First-principles data

[r²SCAN+rVV10] Br6F3LuY2 [C2/m]: me* = 0.71 m0
[r2SCAN] PbSeSr4Te4 [Cm] (remark: doubtful): me* = 0.21 m0